Relaxed structures from a DFT study of the reaction PH2* + H* → PH* + H2(g) (elimination from an adsorbed fragment; the group's H leaves with the other site's H) at the two atoms of one dimer (Ge-PH2 and Ge-H) on otherwise H-covered Ge(001)-2×1

They can include metastable forms and reference structures, such as a clean host or a free molecule. Learned potentials proposed many of the starting structures, and made any amorphous part.

A slab (Ge112H49P), relaxed in r2SCAN+rVV10 with the first 64 atoms held:
162
Lattice="16.001 0 0 0 16.001 0 0 0 25" pbc="T T F"
H 2 0.829 6
H 6 0.829 6
H 10.001 0.829 6
H 14.001 0.829 6
H 2 3.171 6
H 6 3.171 6
H 10.001 3.171 6
H 14.001 3.171 6
H 2 4.829 6
H 6 4.829 6
H 10.001 4.829 6
H 14.001 4.829 6
H 2 7.171 6
H 6 7.171 6
H 10.001 7.171 6
H 14.001 7.171 6
H 2 8.83 6
H 6 8.83 6
H 10.001 8.83 6
H 14.001 8.83 6
H 2 11.172 6
H 6 11.172 6
H 10.001 11.172 6
H 14.001 11.172 6
H 2 12.83 6
H 6 12.83 6
H 10.001 12.83 6
H 14.001 12.83 6
H 2 15.172 6
H 6 15.172 6
H 10.001 15.172 6
H 14.001 15.172 6
Ge 2 2 7
Ge 6 2 7
Ge 10.001 2 7
Ge 14.001 2 7
Ge 2 6 7
Ge 6 6 7
Ge 10.001 6 7
Ge 14.001 6 7
Ge 2 10.001 7
Ge 6 10.001 7
Ge 10.001 10.001 7
Ge 14.001 10.001 7
Ge 2 14.001 7
Ge 6 14.001 7
Ge 10.001 14.001 7
Ge 14.001 14.001 7
Ge 0 2 8.414
Ge 4 2 8.414
Ge 8.001 2 8.414
Ge 12.001 2 8.414
Ge 0 6 8.414
Ge 4 6 8.414
Ge 8.001 6 8.414
Ge 12.001 6 8.414
Ge 0 10.001 8.414
Ge 4 10.001 8.414
Ge 8.001 10.001 8.414
Ge 12.001 10.001 8.414
Ge 0 14.001 8.414
Ge 4 14.001 8.414
Ge 8.001 14.001 8.414
Ge 12.001 14.001 8.414
Ge 4.031 0 9.822
Ge 7.969 0 9.823
Ge 12.032 0 9.823
Ge 15.969 0 9.823
Ge 4.03 4 9.822
Ge 7.969 4.001 9.823
Ge 12.032 4 9.822
Ge 15.97 4 9.822
Ge 4.031 8 9.822
Ge 7.969 8.001 9.823
Ge 12.033 8 9.822
Ge 15.97 8.001 9.823
Ge 4.03 12.001 9.822
Ge 7.969 12.001 9.823
Ge 12.032 12.001 9.822
Ge 15.97 12.001 9.822
Ge 2 0 11.15
Ge 10.001 4.001 11.149
Ge 10.001 8 11.148
Ge 10.001 12.001 11.149
Ge 10 0 11.15
Ge 2 4.001 11.15
Ge 2 8.001 11.15
Ge 2 12 11.15
Ge 6 0 11.32
Ge 14 0 11.321
Ge 5.999 3.999 11.319
Ge 14.001 4 11.32
Ge 5.999 8.001 11.319
Ge 14.001 8 11.321
Ge 5.999 12.001 11.319
Ge 14.001 12.001 11.32
Ge 2 2 12.513
Ge 10 2.001 12.513
Ge 2.001 6.001 12.514
Ge 10.004 6.001 12.513
Ge 2.001 10 12.514
Ge 10.004 10 12.512
Ge 2 14.001 12.513
Ge 10 14 12.513
Ge 5.999 2 12.782
Ge 14 2 12.784
Ge 5.996 6 12.78
Ge 14.002 5.999 12.783
Ge 5.996 10.001 12.78
Ge 14.003 10.001 12.783
Ge 5.999 14.001 12.783
Ge 14 14 12.784
Ge 0.118 2 14.073
Ge 3.881 2 14.073
Ge 8.117 2.001 14.072
Ge 11.882 2 14.073
Ge 0.119 6.001 14.073
Ge 3.882 6.002 14.075
Ge 8.115 6.002 14.063
Ge 11.885 5.999 14.074
Ge 0.119 10 14.073
Ge 3.882 9.999 14.076
Ge 8.116 9.999 14.063
Ge 11.886 10.001 14.074
Ge 0.118 14 14.073
Ge 3.881 14 14.073
Ge 8.117 14.001 14.072
Ge 11.882 14 14.073
Ge 0.752 0 15.333
Ge 3.248 0 15.333
Ge 8.751 0 15.333
Ge 11.247 0 15.334
Ge 0.753 4 15.333
Ge 3.248 4 15.334
Ge 8.75 4.004 15.33
Ge 11.246 4 15.334
Ge 0.754 8 15.334
Ge 3.25 8 15.339
Ge 8.743 8 15.337
Ge 11.247 8 15.332
Ge 0.753 12 15.334
Ge 3.249 12 15.335
Ge 8.75 11.997 15.33
Ge 11.246 12 15.335
H 0.217 -0.001 16.776
H 3.783 0 16.775
H 8.216 0 16.776
H 11.782 0 16.777
H 0.216 4 16.775
H 3.783 4 16.776
H 8.212 4.002 16.773
H 11.778 4.001 16.778
H 0.214 8 16.774
H 3.784 8.001 16.781
H 11.767 8.001 16.781
H 0.216 12 16.776
H 3.784 12.003 16.777
H 8.213 11.994 16.773
H 11.778 12.001 16.778
P 7.738 7.997 17.444
H 8.527 6.921 17.935
H 8.61 8.982 17.983

A slab (Ge112H47P), relaxed in r2SCAN+rVV10 with the first 64 atoms held:
160
Lattice="16.001 0 0 0 16.001 0 0 0 25" pbc="T T F"
H 2 0.829 6
H 6 0.829 6
H 10.001 0.829 6
H 14.001 0.829 6
H 2 3.171 6
H 6 3.171 6
H 10.001 3.171 6
H 14.001 3.171 6
H 2 4.829 6
H 6 4.829 6
H 10.001 4.829 6
H 14.001 4.829 6
H 2 7.171 6
H 6 7.171 6
H 10.001 7.171 6
H 14.001 7.171 6
H 2 8.83 6
H 6 8.83 6
H 10.001 8.83 6
H 14.001 8.83 6
H 2 11.172 6
H 6 11.172 6
H 10.001 11.172 6
H 14.001 11.172 6
H 2 12.83 6
H 6 12.83 6
H 10.001 12.83 6
H 14.001 12.83 6
H 2 15.172 6
H 6 15.172 6
H 10.001 15.172 6
H 14.001 15.172 6
Ge 2 2 7
Ge 6 2 7
Ge 10.001 2 7
Ge 14.001 2 7
Ge 2 6 7
Ge 6 6 7
Ge 10.001 6 7
Ge 14.001 6 7
Ge 2 10.001 7
Ge 6 10.001 7
Ge 10.001 10.001 7
Ge 14.001 10.001 7
Ge 2 14.001 7
Ge 6 14.001 7
Ge 10.001 14.001 7
Ge 14.001 14.001 7
Ge 0 2 8.414
Ge 4 2 8.414
Ge 8.001 2 8.414
Ge 12.001 2 8.414
Ge 0 6 8.414
Ge 4 6 8.414
Ge 8.001 6 8.414
Ge 12.001 6 8.414
Ge 0 10.001 8.414
Ge 4 10.001 8.414
Ge 8.001 10.001 8.414
Ge 12.001 10.001 8.414
Ge 0 14.001 8.414
Ge 4 14.001 8.414
Ge 8.001 14.001 8.414
Ge 12.001 14.001 8.414
Ge 4.031 0 9.822
Ge 7.968 0 9.822
Ge 12.032 0 9.822
Ge 15.97 0 9.822
Ge 4.03 4 9.821
Ge 7.97 4.002 9.823
Ge 12.033 4 9.823
Ge 15.97 4.001 9.822
Ge 4.032 8 9.822
Ge 7.967 8.001 9.823
Ge 12.035 8 9.822
Ge 15.97 8 9.822
Ge 4.03 12.002 9.821
Ge 7.97 12 9.824
Ge 12.032 12 9.823
Ge 15.97 12.001 9.823
Ge 2 0 11.149
Ge 10 0 11.146
Ge 2 4 11.149
Ge 2 8.001 11.15
Ge 10.003 8.002 11.147
Ge 2 12 11.149
Ge 10.003 4.001 11.152
Ge 10.003 12 11.153
Ge 5.999 0 11.32
Ge 14.001 -0.001 11.319
Ge 5.998 3.999 11.318
Ge 14.001 3.999 11.32
Ge 5.998 8.002 11.322
Ge 14.002 8.001 11.322
Ge 5.997 12.003 11.317
Ge 14 12.001 11.321
Ge 2 2 12.511
Ge 10.001 1.998 12.51
Ge 2.001 6 12.513
Ge 10 6.01 12.516
Ge 2.001 10.001 12.513
Ge 9.995 9.992 12.518
Ge 2 14 12.512
Ge 10 14.003 12.511
Ge 5.999 2 12.781
Ge 14.001 1.999 12.782
Ge 5.994 5.998 12.78
Ge 14.003 6 12.782
Ge 5.995 10.006 12.779
Ge 14.001 10 12.784
Ge 5.999 14.001 12.782
Ge 14 14.001 12.783
Ge 0.118 2 14.071
Ge 3.881 2 14.071
Ge 8.118 2 14.068
Ge 11.882 1.996 14.069
Ge 0.119 6 14.071
Ge 3.881 6.001 14.075
Ge 8.111 5.994 14.066
Ge 11.89 6.01 14.084
Ge 0.119 10.001 14.071
Ge 3.882 10.001 14.074
Ge 8.108 10.006 14.067
Ge 11.887 9.988 14.086
Ge 0.118 14 14.071
Ge 3.881 14 14.072
Ge 8.117 14.002 14.07
Ge 11.881 14.001 14.07
Ge 0.752 -0.001 15.332
Ge 3.248 -0.001 15.332
Ge 8.752 0.001 15.331
Ge 11.247 -0.001 15.332
Ge 0.752 4 15.332
Ge 3.248 3.999 15.333
Ge 8.754 3.999 15.331
Ge 11.249 3.998 15.325
Ge 0.754 8.001 15.331
Ge 3.25 8.002 15.337
Ge 0.753 12.001 15.332
Ge 3.248 12 15.334
Ge 8.749 12.001 15.331
Ge 11.245 12 15.327
Ge 8.694 8.008 15.361
Ge 11.25 7.997 15.392
H 0.216 -0.001 16.773
H 3.784 0 16.774
H 8.214 0.003 16.772
H 11.783 0 16.774
H 0.216 4 16.774
H 3.782 3.999 16.776
H 8.219 3.992 16.773
H 11.782 3.994 16.768
H 0.214 7.999 16.772
H 3.781 8.002 16.78
H 0.215 12 16.774
H 3.783 12.002 16.776
H 8.213 12.001 16.772
H 11.78 12.007 16.769
P 7.651 8.029 17.402
H 8.073 6.698 17.697

A slab (Ge112H47P), relaxed in r2SCAN+rVV10 with the first 64 atoms held:
160
Lattice="16.001 0 0 0 16.001 0 0 0 25" pbc="T T F"
H 2 0.829 6
H 6 0.829 6
H 10.001 0.829 6
H 14.001 0.829 6
H 2 3.171 6
H 6 3.171 6
H 10.001 3.171 6
H 14.001 3.171 6
H 2 4.829 6
H 6 4.829 6
H 10.001 4.829 6
H 14.001 4.829 6
H 2 7.171 6
H 6 7.171 6
H 10.001 7.171 6
H 14.001 7.171 6
H 2 8.83 6
H 6 8.83 6
H 10.001 8.83 6
H 14.001 8.83 6
H 2 11.172 6
H 6 11.172 6
H 10.001 11.172 6
H 14.001 11.172 6
H 2 12.83 6
H 6 12.83 6
H 10.001 12.83 6
H 14.001 12.83 6
H 2 15.172 6
H 6 15.172 6
H 10.001 15.172 6
H 14.001 15.172 6
Ge 2 2 7
Ge 6 2 7
Ge 10.001 2 7
Ge 14.001 2 7
Ge 2 6 7
Ge 6 6 7
Ge 10.001 6 7
Ge 14.001 6 7
Ge 2 10.001 7
Ge 6 10.001 7
Ge 10.001 10.001 7
Ge 14.001 10.001 7
Ge 2 14.001 7
Ge 6 14.001 7
Ge 10.001 14.001 7
Ge 14.001 14.001 7
Ge 0 2 8.414
Ge 4 2 8.414
Ge 8.001 2 8.414
Ge 12.001 2 8.414
Ge 0 6 8.414
Ge 4 6 8.414
Ge 8.001 6 8.414
Ge 12.001 6 8.414
Ge 0 10.001 8.414
Ge 4 10.001 8.414
Ge 8.001 10.001 8.414
Ge 12.001 10.001 8.414
Ge 0 14.001 8.414
Ge 4 14.001 8.414
Ge 8.001 14.001 8.414
Ge 12.001 14.001 8.414
Ge 4.031 0 9.822
Ge 7.969 0 9.822
Ge 12.031 0 9.822
Ge 15.97 0 9.822
Ge 4.03 4 9.821
Ge 7.966 3.997 9.817
Ge 12.035 3.997 9.817
Ge 15.971 4 9.821
Ge 4.035 8 9.826
Ge 7.979 8.001 9.832
Ge 12.022 8 9.832
Ge 15.966 8.001 9.826
Ge 4.029 12.001 9.821
Ge 7.966 12.004 9.816
Ge 12.035 12.004 9.816
Ge 15.971 12.001 9.821
Ge 2 0 11.15
Ge 10 0.001 11.15
Ge 10.001 3.991 11.131
Ge 10 12.011 11.129
Ge 2 4 11.15
Ge 2 8 11.151
Ge 10 7.998 11.186
Ge 2 12 11.151
Ge 6.001 0 11.32
Ge 14 0 11.32
Ge 5.999 3.998 11.316
Ge 14.002 3.998 11.316
Ge 6.007 7.999 11.327
Ge 13.994 7.999 11.327
Ge 5.999 12.004 11.316
Ge 14.002 12.003 11.316
Ge 2 2 12.513
Ge 10 2.002 12.505
Ge 1.999 6 12.514
Ge 10 5.971 12.521
Ge 2 10 12.514
Ge 10.001 10.028 12.519
Ge 2 14.001 12.513
Ge 10 13.999 12.504
Ge 5.999 2 12.782
Ge 14.002 2 12.782
Ge 5.997 5.992 12.786
Ge 14.003 5.992 12.786
Ge 5.995 10.007 12.784
Ge 14.006 10.007 12.784
Ge 5.998 14.001 12.782
Ge 14.003 14.001 12.782
Ge 0.118 2.001 14.073
Ge 3.882 2 14.073
Ge 8.12 1.997 14.066
Ge 11.88 1.996 14.066
Ge 0.119 5.999 14.075
Ge 3.88 5.999 14.075
Ge 8.114 5.95 14.084
Ge 11.887 5.95 14.083
Ge 0.12 10.002 14.076
Ge 3.88 10.001 14.076
Ge 8.113 10.055 14.078
Ge 11.888 10.055 14.078
Ge 0.118 14.001 14.073
Ge 3.881 14.001 14.073
Ge 8.12 14.009 14.065
Ge 11.881 14.008 14.065
Ge 8.757 8.003 15.21
Ge 11.245 8.003 15.21
Ge 0.752 0 15.334
Ge 3.247 0 15.334
Ge 8.754 0.002 15.328
Ge 11.247 0.001 15.328
Ge 0.752 3.999 15.336
Ge 3.247 3.999 15.336
Ge 0.752 8 15.336
Ge 3.248 7.999 15.336
Ge 0.752 12.002 15.336
Ge 3.247 12.002 15.336
Ge 8.755 3.97 15.364
Ge 11.246 3.97 15.363
Ge 8.754 12.033 15.36
Ge 11.246 12.033 15.36
H 0.216 -0.001 16.776
H 3.783 0 16.776
H 8.214 0 16.769
H 11.787 0 16.769
H 0.216 3.997 16.778
H 3.784 3.999 16.777
H 8.21 3.963 16.801
H 11.791 3.964 16.8
H 0.215 8 16.777
H 3.785 8.001 16.777
H 0.216 12.003 16.778
H 3.784 12.004 16.778
H 8.212 12.033 16.799
H 11.788 12.035 16.799
P 10.001 7.897 17.217
H 10 9.314 17.38
